Simulation summary

crystal & space group & system & theory & result \\
\hline
ordered Ba1.5Ca0.5Si(110) & Ibam, #72 & terminated by half a plane of Ba, with Ba beneath & DFT (r2SCAN) & Δz of surface Ba (positive away from the slab center) -0.12 Å \\
Cu2FeSiSe4(101) & I-42m, #121 & terminated by half a plane of Fe, with Se beneath & DFT (r2SCAN) & sphere-integrated magnetisation of the outermost iron atoms 3.08 μ_B \\
Nb3S5(21-2) & P1, #1 & terminated by 5 S, with 5 Nb beneath & DFT (r2SCAN) & work function 6.0 eV \\
SrCaSn & Pnma, #62 & boron dopant on a tin site (B_Sn), in the growth environment that most promotes this defect & r2SCAN with HSE06 band edges & E_form at the VBM (q = 0) 2.28 eV; E_form at the VBM (q = -1) 2.72 eV \\